DFT results

Zr2FeIr2CoGa2 (space group P-4m2); PBEsol+SOC; net moment: 0.09 μB per atom
Pb4SSe2Te (space group Imma), Imma order with 62% unlike pairs; PBEsol; transverse speed of sound in a polycrystal: 1.876 km/s; elastic Debye temperature: 201.9 K